compound & space group & case & theory & remark & energy relative to the rutile phase [meV/atom] \\
\hline
TaO2 & P21/c & - & DFT-HSE06 & doubtful: it includes the strain energy of another functional's geometry & -63.39 \\
rutile-type palladium(II) fluoride & - & relaxed from the Pnnm structure & PET-MAD-S 1.6 (machine-learned potential) & - & 0.00 \\